First-principles data

## CdSiMoO6 [P312], +1.2% uniaxial strain along [1-100]
PET-OMat-S+D3(BJ) (machine-learned potential) results
strain-induced change in total energy: 1.049 meV/atom
uniaxial stress (tension positive): 2.486 GPa

## trigonal ordered W₀.₇₅Mo₀.₂₅Fe₂ [#156], biaxially strained by -2% in the (10-10) plane
SevenNet-0 (machine-learned potential) results
strain-induced change in total energy: 12.80 meV/atom
mean in-plane stress (negative in compression): -8.746 GPa

## tetragonal bismuth oxybromide [#129], uniaxial ε_[100] = +1.5%, ε_⊥ = 0
rev-vdW-DF2 results
strain-induced change in total energy: 1.494 meV/atom
uniaxial stress (tension positive): 1.682 GPa

## tetragonal ordered Zr₀.₂₅Ti₀.₇₅Se₂ [#115], biaxially strained by +1% in the (100) plane
MACE-MPA-0 (machine-learned potential) results
strain-induced change in total energy: 0.721 meV/atom
mean in-plane stress (negative in compression): 0.457 GPa